Computed values

When CaCo2As2 [I4/mmm] is calculated with r²SCAN, the average volume per atom is 16 A^3/atom.

When gadolinium molybdenum boride (GdMoB<sub>4</sub>) [Pbam] is calculated with r²SCAN, the average volume per atom is 11 A^3/atom.

When hafnium copper silicide (Hf<sub>2</sub>CuSi<sub>2</sub>) [P4/mbm] is calculated with r²SCAN, the average volume per atom is 16 A^3/atom.

When AuGaTeSe [Cc] is calculated with r2SCAN+rVV10, the average volume per atom is 27 A^3/atom.

When thallium vanadium chloride (TlV<sub>2</sub>Cl<sub>8</sub>) [C2/m] is calculated with r²SCAN, the average volume per atom is 31 A^3/atom.

When La2O2(O2) [C2/m] is calculated with r2SCANh, the average volume per atom is 15 A^3/atom.

We ran r²SCAN on ZnAl10O16 [R3m] and found that its average volume per atom is 9 A^3/atom.

When scandium magnesium oxide (Sc<sub>9</sub>Mg<sub>3</sub>O<sub>2</sub>) [P-3m1] is calculated with r2SCAN+rVV10, the average volume per atom is 20 A^3/atom.